| formula | symmetry | case | method | remark | result | experiment |
|---|---|---|---|---|---|---|
| NbS | P3m1 | Si substituting for Nb, 1 in 18 | r2SCAN+SOC | doubtful: it includes the strain energy of another functional's geometry | substitutional energy 3.2 eV | - |
| orthorhombic PdSi | - | - | LDA | doubtful: it includes the strain energy of another functional's geometry | formation energy -0.6 eV atom⁻¹ | formation enthalpy -57.8 kJ/mol, or -0.3 eV/atom |